Simulation summary

Crystal	Case	Theory	Remark	Result
gaseous RhHBrCl(PF3)	-	ωB97X-D3(BJ)	-	dipole moment 1.76 D
Mo(110)/a-SiO2/Mo(110) MIM structure with 1.8 added oxygen atoms per nm²	added N atom (bonded to 1 Si at 1.74 Å and 3 Mo at 2.14 Å; 1.5 Å outside the electrode's outer plane) at N on O's site (1.5 Å outside the electrode's outer plane) in a stack	LAK ΔSCF on r²SCAN geometries	atoms' shifts narrowly missed their lab check; one small model of the interface; the stack has a lower, rebuilt form; the oxide's binding energies are probably too high	core-level N 1s binding energy (from the Fermi level, calibrated to one measured line) 396.90 eV
hexafluorobutadiene adsorbed on fluorinated anatase TiO2(101), with 5.2 terminal F and 5.2 bridging F per nm²	molecular adsorption, coverage 0.86 nm⁻²	HSE06-D3//r²SCAN+rVV10	not checked against measurements; the gap nearly closes, so it's sensitive to the cell and method	adsorption energy (negative if bound) -0.37 eV
adsorbed Al(acac)(CH3)2 on molybdenum (111)	acac: acetylacetonate	r²SCAN+rVV10//rev-vdW-DF2	the same calculation in rev-vdW-DF2 missed its lab check on binding energies	harmonic free energy of adsorption at 10 Pa (200 °C) -2.48 eV; harmonic free energy of adsorption at 10 Pa (300 °C) -2.15 eV; harmonic free energy of adsorption at 10 Pa (400 °C) -1.81 eV